Calculated properties

compound; functional; remark; upper-terrace surface diffusion activation energy, hop mechanism [eV]; activation energy for adatom hopping along the foot of the step [eV]; step-edge crossing barrier for a downward hop, referenced to the adatom at the upper edge [eV]; ESB for a descending hop (descent transition state relative to terrace transition state) [eV]; activation energy for step descent via the exchange mechanism, starting at the upper edge [eV]; ES barrier for descent by exchange, E_saddle(step) − E_saddle(terrace) [eV]
a single Pt adatom at a close-packed step of Pt(100); RPBE; the same calculation in r2SCAN+rVV10 missed its lab check on barriers; 0.932; 0.632; 0.997; -0.010; 0.920; -0.087
single adatom of Rh at a step of type A (square microfacet) on Ag(111); r²SCAN+rVV10; "this method missed its lab check on barriers; the adatom is metastable, as it's lower once it enters or rearranges the surface"; 0.084; 0.508; 0.723; 0.625; 0.111; 0.014